## layered lithium titanium disulfide (P-3m1)
PBEsol results
density of electronic states g(E) within roughly 0.4 eV on either side of the Fermi level: 0.455 states/eV per atom

## Ta3Ni (Pm-3n)
PBEsol results
calculated density: 15.58 g/cm³
mean nearest-neighbor separation: 2.596 Å
cell length a: 5.043 Å
average Ta-site bond length (14 nearest neighbors): 2.930 Å

## SrCaNb2O6 (Pmn21)
SevenNet-0 (machine-learned potential) results
lowest Γ-point phonon frequency excluding acoustic modes (imaginary reported as negative): 81.48 cm-1

## BaMg4GeSi2 (P4/mmm)
r2SCAN results
atomic volume: 22.9 Å3/atom

## BaZn2Bi2 (P-3m1)
BEEF-vdW results
remark: without LO-TO splitting
top zone-centre optical mode: 122 cm-1

## NbWAl2Rh2 (Imm2)
HSE06 results
density of electronic states g(E) within roughly 0.2 eV on either side of the Fermi level: 0.654 states/eV per atom

## Sr2NdRuO6 (Fm-3m)
SevenNet-l3i5 (machine-learned potential) results
atomic volume: 15.3 Å3/atom

## C2H6Zn (P21/c)
mTASK results
calculated lowest direct band-gap energy E_dir: 6.890 eV

## Ba4ZrTaRu2O12 (R-3m)
HSE06 results
highest spin moment of any atom: 1.164 Bohr magnetons

## Ni2CoAl4 (R-3m)
MACE-MPA-0 (machine-learned potential) results
remark: doubtful: it relaxed to a cell whose proportions differ from the given one's by over 8%
elastic stiffness constant C44: 48.02 GPa
Voigt-Reuss-Hill Poisson ratio ν_VRH: 0.420
isotropic aggregate VP: 5.334 km/s
polycrystalline shear wave velocity: 1.976 km/s
ΘD (elastic): 272.4 K

## Ni3Ga (I4/mmm)
PBEsol results
density of electronic states g(E) within roughly 0.2 eV on either side of the Fermi level: 1.311 states/eV per atom
mean Fermi velocity ⟨vF⟩: 1.807 10⁵ m/s

## delta′-Ti2N (I41/amd), +2.4% uniaxial strain along [001], other dimensions held
r2SCAN results
density of electronic states g(E) within roughly 0.2 eV on either side of the Fermi level: 0.408 states/eV per atom
strain energy per atom: 6.447 meV atom⁻¹
axial stress under uniaxial loading (tensile positive): 7.125 GPa

## Pb2TiO3F2 (P4/nmm)
r2SCAN results
remark: doubtful: two programs disagree under PBEsol
hole effective mass (harmonic mean over directions): 1.470 mₑ

## InGaMgO4 (R3m), -0.8% (0001) biaxial strain
r2SCAN results
remark: doubtful
hole effective mass (harmonic mean over directions): 2.712 mₑ

## LaSb (P4/mmm)
r2SCAN results
formation energy: -1.21 eV atom⁻¹
experiment: LaSb (NaCl type, Fm-3m): formation enthalpy = -70.8 kcal/mol

## CaPtO3 (P63mc)
HSE06 results
calculated lowest direct band-gap energy E_dir: 3.889 eV
hole effective mass (harmonic mean over directions): 1.749 mₑ